Calculated properties

Formula  Method  Shortest Zr–Al bond length between adsorbate and surface [Å]  Shortest Cl–Al bond length between adsorbate and surface [Å]  d_max(Zr-C) within the adsorbate [Å]  Largest C-C bond length inside the adsorbate [Å]  d_max(Zr-Cl) within the adsorbate [Å]
ZrCpCl2 adsorbed on Al-terminated D023-ZrAl3(110)  rev-vdW-DF2  2.90  2.33  2.52  1.43  2.66